r2SCAN meta-GGA gives Sr3AgAl3Ge2 [P-62m] an absorption cross section per particle volume (C_abs/V) for a small sphere immersed in water, 400 to 700 nm of 16 μm²/μm³ and an absorption cross section per particle volume (C_abs/V) for a small sphere immersed in water, 700 to 1350 nm of 4.1 μm²/μm³.
r2SCAN meta-GGA gives Mg3Pt2Ag [P4/mmm] an absorption cross section per particle volume (C_abs/V) for a small sphere immersed in water, 400 to 700 nm of 20 μm²/μm³ and an absorption cross section per particle volume (C_abs/V) for a small sphere immersed in water, 700 to 1350 nm of 3.2 μm²/μm³.
r2SCAN meta-GGA gives YMg2Ga2 [I4/mmm] an absorption cross section per particle volume (C_abs/V) for a small sphere immersed in water, 400 to 700 nm of 19 μm²/μm³ and an absorption cross section per particle volume (C_abs/V) for a small sphere immersed in water, 700 to 1350 nm of 4.4 μm²/μm³.
r2SCAN meta-GGA gives Mg4AgGa3 [Pmma] an absorption cross section per particle volume (C_abs/V) for a small sphere immersed in water, 400 to 700 nm of 11 μm²/μm³ and an absorption cross section per particle volume (C_abs/V) for a small sphere immersed in water, 700 to 1350 nm of 1.3 μm²/μm³.
r2SCAN meta-GGA predicts that La2Pd3AlGe4 [P-4m2] has an absorption cross section per particle volume (C_abs/V) for a small sphere immersed in water, 400 to 700 nm of 15 μm²/μm³ and an absorption cross section per particle volume (C_abs/V) for a small sphere immersed in water, 700 to 1350 nm of 7.5 μm²/μm³.
r2SCAN meta-GGA gives TaNb14In [P4/mmm] an absorption cross section per particle volume (C_abs/V) for a small sphere immersed in water, 400 to 700 nm of 14 μm²/μm³ and an absorption cross section per particle volume (C_abs/V) for a small sphere immersed in water, 700 to 1350 nm of 3.2 μm²/μm³.
r2SCAN meta-GGA predicts that Y3Au7Ge4 [C2/m] has an absorption cross section per particle volume (C_abs/V) for a small sphere immersed in water, 400 to 700 nm of 15 μm²/μm³ and an absorption cross section per particle volume (C_abs/V) for a small sphere immersed in water, 700 to 1350 nm of 4.6 μm²/μm³.
r2SCAN meta-GGA predicts that Ba2CaAu2 [P4/mbm] has an absorption cross section per particle volume (C_abs/V) for a small sphere immersed in water, 400 to 700 nm of 54 μm²/μm³ and an absorption cross section per particle volume (C_abs/V) for a small sphere immersed in water, 700 to 1350 nm of 6.2 μm²/μm³.
r2SCAN+rVV10 gives TlCu3Te3 [R-3] an absorption cross section per particle volume (C_abs/V) for a small sphere immersed in water, 400 to 700 nm of 13 μm²/μm³ and an absorption cross section per particle volume (C_abs/V) for a small sphere immersed in water, 700 to 1350 nm of 17 μm²/μm³.
r2SCAN meta-GGA predicts that CaLaPd4Ga2 [P-6m2] has an absorption cross section per particle volume (C_abs/V) for a small sphere immersed in water, 400 to 700 nm of 27 μm²/μm³ and an absorption cross section per particle volume (C_abs/V) for a small sphere immersed in water, 700 to 1350 nm of 5.8 μm²/μm³.
r2SCAN meta-GGA predicts that WCoRuIr [Pmmm] has an absorption cross section per particle volume (C_abs/V) for a small sphere immersed in water, 400 to 700 nm of 6.8 μm²/μm³ and an absorption cross section per particle volume (C_abs/V) for a small sphere immersed in water, 700 to 1350 nm of 2.1 μm²/μm³.
r2SCAN meta-GGA predicts that Mg4Ag2Ga3 [C2/m] has an absorption cross section per particle volume (C_abs/V) for a small sphere immersed in water, 400 to 700 nm of 7.6 μm²/μm³ and an absorption cross section per particle volume (C_abs/V) for a small sphere immersed in water, 700 to 1350 nm of 2.4 μm²/μm³.